{"formula": "gold", "sg": "Fm3̄m", "case": "interstitial B at the 60° dislocation with Burgers vector b = 1/2⟨110⟩, Burgers vector 1/2⟨110⟩, line along ⟨110⟩, glide plane (111), one defect per 8.7 Å of line", "xc": "DFT-PBEsol", "distance from B to its nearest atom (at the core) [Å]": 2.13, "Löwdin charge of B (at the core) [e]": -1.17, "distance of its best site from the core's centre [Å]": 3.2, "excess Voronoi volume of its best site in the clean core [%]": 1.4}